Calculated properties

Compound  System  Functional  Remark  E$_{t}$ − E$_{v}$ (-1/-2), Si [eV]
silicon monovacancy near the interface of SiO$_{2}$ with the (111) face of silicon  4.9 Å into the Si from interface 1, at a site bonded to 4 Si  HISS  one site in one model; one charge is only metastable; a nearby site is lower; a lower state of another sort isn't counted; the defect moves or rebonds away from this site; the same calculation in HSE06 missed its lab check  1.51